Calculated properties

At the DFT (PBEsol) level, MnPb (space group P2₁3, cubic) shows a density of states within about 0.2 eV of the Fermi level of 0.918 states/eV per atom, a spin polarisation near the Fermi level of -47.31 % and a largest spin moment on one atom of 3.288 μB.
At the r2SCAN meta-GGA level, Nb3Au (space group Pm-3n) (+1% biaxial strain in the (110) plane, other dimensions held) shows a density of states within about 0.2 eV of the Fermi level of 1.438 states/eV per atom, an energy relative to the unstrained cell of 4.719 meV/atom and a mean in-plane stress, positive in tension of 4.038 GPa.
According to r2SCAN meta-GGA, W₃Ir (space group Pm3̄n, cubic) (using the Cr₃Ir cell parameters) has a density of states within about 0.2 eV of the Fermi level of 0.654 states/eV per atom.
At the DFT-LDA level, Ag₂ZnGeTe₄ (space group I4̄2m, tetragonal) shows a density of states within about 0.2 eV of the Fermi level of 0.135 states/eV per atom.